Computed values

With HSE, we obtain for a lithium dopant on a zinc site paired with a sodium dopant on a zinc site in zinc oxide (ZnO) (charge -1, spin 1/2, about C1 symmetry, nucleus: Zn with 4 O at 1.95 to 1.99 Å, 4.7 Å from the atom with the most spin) (remark: the isotropic part lacks core polarization) an isotropic hyperfine coupling constant of ⁶⁷Zn of -2.15 MHz and a ⁶⁷Zn anisotropic hyperfine constant b (A∥ = a + 2b) of 0.77 MHz.
With dielectric-dependent range-separated hybrid r2SCAN, we obtain for Pb on Ga's site in free-standing monolayer GaS a highest accessible stable charge state q of 1 e and a q_min (stable charge states) of -1 e.
Calculations on O on As's site at the As core of the 90° Shockley partial in cubic boron arsenide (BAs) (space group F-43m) (Burgers vector 1/6⟨112⟩, line along ⟨110⟩, glide plane (111), core structure: glide set, with the double-period reconstruction, one defect per 13.5 Å of line) with dielectric-dependent r2SCAN hybrid on r2SCAN geometries (remark: the same calculation in r2SCAN missed its lab check in Si; includes the potential of a charged line, which depends on the cell; an electronic state is unsure) yield a dislocation binding energy (positive = attractive), EF at 46% of the gap above the VBM, charge -1 at the core and 0 in the bulk of 3.61 eV.
Calculations on *CH3CH → *CH3 + *CH on the Al-terminated (10-11) facet of Ni2Al3 with harmonic transition-state theory on r2SCAN+rVV10//rev-vdW-DF2 (remark: the same calculation in rev-vdW-DF2 missed its lab check on barriers) yield a log10 k_fwd (s⁻¹) at 200 °C of -1.2, a log10 k_fwd (s⁻¹) at 300 °C of 1.5, a log10 k_fwd (s⁻¹) at 400 °C of 3.3 and a base-10 logarithm of the per-site reverse rate constant in s⁻¹ at 300 °C and unit coverages of -11.2.
Calculations on the Si–N bond-breaking reaction between H3PO4 and Si(NH2)2(OH)-NHSiH3 (silicon nitride in the cluster approximation) under aqueous conditions (6 further explicit waters, etchant at 1 mol/L, associative path) with ωB97M-V/SMD//B3LYP-D4 (remark: this method missed its lab check) yield an electronic energy of the product complex relative to the isolated reactants of -181.5 kJ mol⁻¹.
With binary-encounter-Bethe (BEB) theory on G0W0 levels//ωB97X-D3(BJ), we obtain for gaseous PHMe (name: hydrido(methyl)phosphorus) (remark: this method missed its lab check) a peak electron-impact total ionization cross section (TICS) of 7.59 Å².
Calculations on intergranular diffusion of zinc along the Σ5(310)[001] symmetrical tilt boundary of bcc molybdenum with GGA-PBEsol (remark: the same calculation in r2SCAN missed its lab check) yield an energy of substitutional Zn above the most favourable Zn configuration there of 0.00 eV and an excess energy of interstitial or interstitialcy Zn over the most favorable Zn state there of 1.11 eV.
Calculations on an O dangling bond (backed by one Hf) with added H near the interface of amorphous HfO2 on monolayer MoS2 (2.0 Å into the amorphous HfO2 from interface 1) with HISS (remark: one site in one model; shallow levels aren't counted; a lower structure may be missing) yield a stable charge state q for all Fermi levels in the gap of the MoS2 monolayer of 0.00 e.
Calculations on an H atom (of a hydroxyl; nearest O at 0.976 and 2.13 Å; its O has Ga at 1.95 Å (which has 5 O), Zn at 2.07 Å (5 O)) at an O vacancy holding two H (charge +2; as one H on metal and a hydroxyl; the missing O was bonded to 2 Ga and 1 Zn; nearest metals Ga at 1.5 Å, Zn at 2.4 Å, Ga at 2.5 Å, Zn at 3.1 Å and Zn at 3.3 Å) in amorphous Ga-Zn oxide (Ga:Zn = 1:1) with HSE06 on r2SCAN geometries (remark: such values missed their lab check, which had only other elements; a learned potential made the glass) yield a C_Q (e²qQ/h) of ²H of 0.267 MHz and an asymmetry parameter η of the electric field gradient tensor of 0.07.
With r²SCAN, we obtain for an In atom (bonded to 6 O; 3.54 Å from the defect) (the lower in coupling of 2 such) at an O vacancy with one H 2.1 Å away (charge -1; as H on metal; the missing O was bonded to 1 In and 3 Zn; the metals nearest to the vacant site are Zn at 1.6 Å, Zn at 1.9 Å, In at 2.0 Å, Zn at 2.7 Å and Zn at 3.3 Å) in amorphous mixed oxide of indium, gallium and zinc in the atomic proportions 3:1:1 (remark: such values missed their lab check, which had only other elements; a learned potential made the glass; it may ionize in a larger cell; metals trap two of the electrons, and in HSE06 such forms are almost never as stable as charge +1) a C_Q(¹¹⁵In) of 156 MHz and an asymmetry parameter η of the electric field gradient tensor of 0.35.
With HSE, we obtain for Nb on Zr's site next to Sr on Zr's site in monoclinic ZrO2 (space group P21/c) (charge 0, spin 1/2, about C1 symmetry, nucleus: Sr with 7 O at 2.34 to 2.47 Å, part of the defect, 2.38 Å from the atom with the most spin) (remark: this charge is never the stable one) a ∫(ρ↑ − ρ↓) dV over the atom's Voronoi cell of 0.017 electrons, a site-projected net spin of s character (PAW sphere) of 0.007 electrons, an integrated p spin density inside the atomic PAW sphere of 0.009 electrons, a Nd↑ − Nd↓ in the atom's PAW sphere of 0.009 electrons and a f component of the site's PAW-sphere spin magnetisation of 0.002 electrons.
Calculations on the etch step (*Ge)2(*GeI)GeI + HCl(g) → (*Ge)2GeICl + *GeHI (HCl breaking the Ge-Ge dimer bond) on I-terminated Ge(100)-(2×1) (one I per dimer atom) (1.28 nm² cell) with rev-vdW-DF2//r2SCAN+rVV10 (remark: r2SCAN+rVV10 missed its lab check on barriers) yield an activation energy from the adsorbed state of 1.90 eV, a barrier height relative to the separated reactants of 1.72 eV and a backward activation energy Ea,b of 0.82 eV.